Computed values

When tetragonal InGa2P3 [I-4m2] (at p = 8 GPa) is calculated with GAM, the lowest optical phonon frequency at Γ (imaginary shown as negative) is 72.24 cm-1.
We ran r2SCAN meta-GGA on rhombohedral Ga [R-3m] (at p = 2 GPa) and found that its lowest optical phonon frequency at Γ (imaginary shown as negative) is 44.47 cm-1.
We ran DFT (PBEsol) on MgIn2SeS3 [P1] (+2.4% uniaxial strain along [100]) and found that its lowest optical phonon frequency at Γ (imaginary shown as negative) is 74.69 cm-1, its direction-averaged optical dielectric constant is 5.872 and its polarization-averaged long-wavelength refractive index is 2.423.
We ran r2SCAN meta-GGA on rhombohedral Ta2Ti3Mn [R-3m] and found that its lowest optical phonon frequency at Γ (imaginary shown as negative) is 119.4 cm-1.
We ran DFT-LDA on tetragonal Cs5AuO2Te [P4/mmm] and found that its lowest optical phonon frequency at Γ (imaginary shown as negative) is 28.65 cm-1.
We ran r2SCAN meta-GGA on tetragonal Ba2CrVSO5 [I4mm] (remark: not the ground state) and found that its lowest optical phonon frequency at Γ (imaginary shown as negative) is -198.4 cm-1.
We ran HISS on YZr2Al6 [P6/mmm] and found that its lowest optical phonon frequency at Γ (imaginary shown as negative) is 136.0 cm-1.
When rhombohedral Ba2Mg3Ge [R-3m] is calculated with PET-MAD-S 1.6 (machine-learned potential), the lowest optical phonon frequency at Γ (imaginary shown as negative) is 53.34 cm-1.